Simulation summary

When bare Ru(10-10) following fluorine adsorption, 1.1 × 10¹⁴ cm⁻² F added (0.92 nm^2 surface supercell) is calculated with r2SCAN+rVV10 (remark: r2SCAN+rVV10's magnetism here may be an artefact), the mean QTAIM (Bader) atomic charge of added F bonded to 2 Ru is -0.66 e and the mean bonded F-Ru interatomic distance, added F attached to 2 Ru is 2.112 Å.

When β-Si3N4(10-10) with 4.5 NH2 and 4.5 NH per nm², after replacing 3.0 NH2 per nm² by Cl (1.32 nm² cell) is calculated with r2SCAN+rVV10, the mean QTAIM (Bader) atomic charge of added Cl bonded to 1 Si is -0.80 e and the mean bonded Cl-Si interatomic distance, added Cl attached to 1 Si is 2.070 Å.

When H-terminated Ge(100)-(2×1), one H per dimer atom, with 3.1 HCl per nm² adsorbed (1.28 nm^2 surface supercell) is calculated with r2SCAN+rVV10 (remark: a rebuilt layer, which a real surface needn't reach), the mean QTAIM (Bader) atomic charge of added Cl bonded to 1 Ge is -0.56 e and the mean bonded Cl-Ge interatomic distance, added Cl attached to 1 Ge is 2.174 Å.